First-principles data

rutile SnO2 (P42/mnm), Zn on Sn's site next to a vacancy of O, charge +1, spin 1/2, about Cs symmetry, nucleus: O with 2 Sn at 2.15 to 2.17 Å and 1 Zn at 2.30 Å, with the most spin by DD-PBE0 on HSE06 geometries -> isotropic ¹⁷O HFCC -51.1 MHz, electron–nuclear dipolar coupling constant T for ¹⁷O (A∥ = A_iso + 2T) -134 MHz, C_Q(¹⁷O) -13.9 MHz, site spin magnetisation (Voronoi-cell integration) 0.921 electrons
4H-carborundum (P6_3mc, hexagonal), Zn on the Si site, polytype 4H, site Si_h, q = -1, unpaired electrons: 1, carrier scattering excluded, direction-averaged by HSE06 (partly with r2SCAN force constants) + T-matrix and Boltzmann transport (remark: the same calculation in r2SCAN missed its lab check on dopants that give free carriers; the defect's scattering is probably a little low; leaves out scattering by the defect's spin or reorientation; rough, as its electronic state depends on the k-points) -> number density of defects degrading the 300 K lattice thermal conductivity by 10% 2e+18 cm⁻³, number density of defects degrading the 300 K lattice thermal conductivity by 50% 4.9e+19 cm⁻³
CH3CCC(CH3)O on Al/Rh-terminated RhAl(110) with 5.9 preadsorbed O atoms/nm², surface cell area 1.01 nm² by optB88-vdW//rev-vdW-DF2 (remark: the same calculation in rev-vdW-DF2 missed its lab check on clean surfaces; the surface itself rearranges) -> E_ads (negative if bound) -3.06 eV, E_ads − E_ads(clean surface), positive if weaker -0.30 eV
amorphous indium-zinc oxide (5:1 In:Zn), O atom (bonded to 3 In; 2.11 Å from the defect) at interstitial H (charge +1; as a hydroxyl; nearest metals In at 2.5 Å, In at 2.6 Å, In at 2.7 Å, In at 2.8 Å and In at 3.2 Å) by LAK on r2SCAN geometries (remark: such values missed their lab check; a learned potential made the glass; the sign means little, as η is near 1) -> NQCC C_Q for ¹⁷O 2.53 MHz
reaction HI* → H* + I* on Ru(0001) precovered with 1.9 (Cp) per nm², surface cell area 1.59 nm² by RPBE//rev-vdW-DF2 -> forward barrier E_a,fwd, referenced to the adsorbed reactant 0.17 eV, reverse activation barrier from the separately adsorbed products 2.43 eV
bare GaAs(110), surface As atom (bonded to 2 Ga, and to O of the adsorbate; 0.2 Å above the adsorbate-free surface's top heavy atom) beside adsorbed atomic O, coverage 0.74 per nm² by r2SCAN on r2SCAN+rVV10 geometries (remark: a bond of the surface opens) -> Bader atomic charge q(As) in the electronic ground state 0.25 e, final-state Bader charge of As, including the core-hole charge 0.17 e
α-cristobalite SiO2(101) with 4.9 single silanols per nm², O atom (in C10H10O3Y; bonded to 2 O) of the adsorbed product of the step O-Y(C5H5)2* + O3 → O-Y(C5H5)(C5H5O3)* (earlier: YCp3 binds at O-H and loses Cp as CpH), coverage 0.61 per nm² by r2SCAN on r2SCAN+rVV10 geometries (remark: the product may have lower forms) -> Bader atomic charge q(O) in the electronic ground state -0.06 e
an adlayer of atomic N on Al/Ru-terminated RuAl(110), 1.01 nm² cell by r2SCAN+rVV10//rev-vdW-DF2 (remark: not checked against measurements; the surface itself rearranges; the slab's lower magnetic state isn't used) -> adlayer formation energy per adsorbate at 11.8/nm², with gas-phase N2 as the reference state -0.26 eV
amorphous In2O3, O atom (bonded to 3 In; to 4 In without the defect; 2.56 Å from the defect) at an O vacancy holding one H (charge +1; as H on metal; the missing O was bonded to 4 In; nearest metals In at 2.0 Å, In at 2.1 Å, In at 2.2 Å, In at 2.9 Å and In at 3.5 Å) by DFT-r2SCAN (remark: not checked against measurements; a learned potential made the glass; without the cell's charged background, about 0.2 eV higher per unit of positive charge; with the core hole its sign may differ) -> O 1s binding energy shift in the initial-state approximation, relative to the O mean in the pristine film -0.07 eV, initial-state chemical shift of the O 1s XPS binding energy from the same atom's defect-free value -0.15 eV
F at the Σ9 (114)[1-10] symmetric tilt boundary in face-centred cubic Rh, substituted for Rh, areal solute concentration 0.82 atoms/nm² by DFT-r2SCAN -> smallest distance between an fluorine atom and any rhodium atom 2.15 angstrom, net Bader charge of the F solute atom -0.68 e, extra boundary-normal displacement of the grains compared with the clean boundary (positive = expansion) -0.02 angstrom
reaction of BBr3 with PH3 to form BBr2PH2 and HBr in the gas phase by ωB97X-D3(BJ) -> Δ_rS(298 K, 1 bar) 8.4 J/(mol K), ΔZPVE from reactants to products -1.4 kJ mol⁻¹
Al8SbAs7 (F-43m, cubic), Hf on the Al site, site 16e of an ordered alloy, 4 As neighbours, ⟨d⟩ = 2.48 Å by DFT-HSE06 (remark: spin-orbit coupling matters here, and is left out; less sure for a partly filled d or f shell; this method missed its lab check) -> (0/+) defect level above the top of the valence band 1.41 eV, (0/+) defect level below the bottom of the conduction band 0.26 eV
monoclinic hafnium(IV) oxide (P2_1/c, monoclinic), Ti–N complex (Ti_Hf–N_i), M_tot = 0 μ_B at q = +3, M_tot = 1 μ_B at q = +2, metastable state at q = +3 by HISS (remark: such values missed their lab check) -> 0 K emission peak width (FWHM) for capture of a CBM electron by the +3 charge state 0.64 eV
O on Se's site beside O on Se's site in the same plane in free-standing monolayer 2H-MoSe2 by DFT-HSE06 (remark: a lower bound, as the guest's own compounds aren't counted; not checked against measurements) -> formation energy of the neutral defect under Mo-rich conditions, with μ_O referenced to O2 gas -4.54 eV, formation energy of the neutral defect under Se-rich conditions, with μ_O referenced to O2 gas -2.23 eV
MoF5 adsorbed on Si-terminated tetragonal MoSi2(112) precovered with 5.6 I per nm², 1.24 nm² cell by rev-vdW-DF2 (remark: this method missed its lab check on clean surfaces; the surface itself rearranges; the layer rearranges into a higher form than its reference, and a lower one may exist; the search may have missed a lower arrangement of the layer; it binds differently on the clean surface) -> E_ads − E_ads(clean surface), positive if weaker 1.77 eV
bulk solid phase of PbF2 (Fm-3m), etch reaction PbF2(s) + 2 HCOOH(g) → Pb(HCOO)2(g) + 2 HF(g) by ωB97M-V//r2SCAN+rVV10 (remark: only r2SCAN+rVV10 has a lab check's verdict) -> overall reaction energy, normalised to the number of atoms removed 2.11 eV
reaction SiH3N(CH3)2* → N(CH3)2* + SiH3* on Si-terminated CoSi2(111) precovered with 3.4 acac per nm², 1.49 nm² cell, acac: acetylacetonate by harmonic transition-state theory on rev-vdW-DF2 (remark: this method missed its lab check on clean surfaces' barriers; the layer has a lower arrangement that the search missed; the surface itself rearranges; counts from the reactant's rearranged layer; the top may be too high, as its layer is in a higher form than the reactant's; may be too fast, as any rise to the separated fragments isn't counted) -> log₁₀ of the reaction probability per gas-surface collision at 300 °C, without blocking by the layer -19.0
hexagonal gallium mononitride, B–F complex (B_Ga–F_i), charge 0, spin 1/2, about Cs symmetry, nucleus: N with 4 Ga at 1.90 to 1.96 Å, 2.63 Å from the atom with the most spin, mean of 2 alike by PBEsol on HSE06 geometries -> ¹⁴N isotropic hyperfine coupling constant 6.98 MHz, dipolar hyperfine coupling T of ¹⁴N (A∥ = A_iso + 2T) 2.22 MHz, quadrupolar coupling constant C_Q for nitrogen-14 -0.65 MHz, site spin magnetisation (Voronoi-cell integration) 0.040 electrons
In-Ga-Zn oxide (amorphous, 1:4:1 metal atomic ratio), Ga atom (with a share of the trapped electrons; neighbours O at 1.93, 1.93 and 1.94 Å; nearest metal Zn at 2.47 Å; 1.46 Å from the defect) at an O vacancy (charge 0; the missing O was bonded to 2 Ga and 1 Zn; nearest metals Zn at 1.3 Å, Ga at 1.5 Å, Ga at 2.9 Å, Ga at 3.2 Å and Ga at 3.3 Å) by DFT-r2SCAN (remark: such values missed their lab check; a learned potential made the glass) -> ⁷¹Ga quadrupole coupling constant (C_Q) -26.2 MHz, quadrupole asymmetry parameter η 0.38
bare Cu2O(111), C atom (in C3H9Si; bonded to 3 H and Si; one of 3 alike) of reacted SiHMe3 (split into C3H9Si (on O) and OH (with O from the slab, with no bond to the surface)), coverage 0.81 per nm² by PBEsol ΔSCF on r2SCAN+rVV10 geometries (remark: not checked against measurements; another termination may be more stable; the surface is metastable, as it has a lower form; includes a rearrangement of the slab; other products may be lower) -> core-level C 1s binding-energy shift (relative to C bonded to 3 H and Si in gaseous SiHMe3) -0.53 eV
HfZrO4 (Pc), Si on Hf's site next to Ta on Hf's site, polar orthorhombic phase, Hf and Zr in alternate (001) planes, charge 0, spin 1/2, about C1 symmetry, nucleus: Ta with 7 O at 1.95 to 2.39 Å, part of the defect and with the most spin by DFT-HSE06 (remark: transition-metal guests' couplings missed their lab check; this charge is never the stable one; the orbital term is left out, and may be large; the isotropic part lacks core polarization; in a test radical the isotropic part was over 25% off the all-electron value) -> ¹⁸¹Ta anisotropic hyperfine parameter b (A∥ = a + 2b) -74.2 MHz
amorphous In-Ga-Zn oxide (In:Ga:Zn = 10:1:1), O atom (bonded to 2 In and 2 Zn; 3.86 Å from the defect) at interstitial H (charge -1; as H on metal; nearest metals Zn at 1.8 Å, In at 1.9 Å, In at 2.9 Å, In at 3.3 Å and In at 3.4 Å) by DFT-r2SCAN (remark: not checked against measurements; a learned potential made the glass; the structure isn't a minimum in HSE06; usually not the lowest form at this charge; without the cell's charged background, about 0.2 eV higher per unit of positive charge; with the core hole its sign may differ) -> O 1s binding energy shift in the initial-state approximation, relative to the O mean in the pristine film -0.40 eV, initial-state chemical shift of the O 1s XPS binding energy from the same atom's defect-free value -0.13 eV
clean α-Al2O3(0001) surface, band of the rock of CH3 bonded to Si (mixed with the antisymmetric Si-C stretch of CH3 bonded to Si; the 2nd highest in wavenumber of 3 such; 2 modes per cell) at the reacting site after the step SiMe3(NMe2) → SiMe3* + NMe2*, cell area 1.4 nm² by r2SCAN+rVV10 (remark: other bonds also changed, which the equation doesn't show; the product may have lower forms) -> assigned motion's contribution to the vibrational band 52 %
monoclinic ZrO2 (P21/c), Ca on Zr's site next to Ti on Zr's site, charge -1, spin 1/2, about C1 symmetry, nucleus: Zr with 7 O at 2.05 to 2.22 Å, 2.2 Å from the atom with the most spin by r2SCAN on HSE06 geometries (remark: this charge is never the stable one; the isotropic part lacks core polarization; in a test radical the isotropic part was over 25% off the all-electron value) -> axial hyperfine parameter b of ⁹¹Zr (defined by A∥ = a + 2b) 0.37 MHz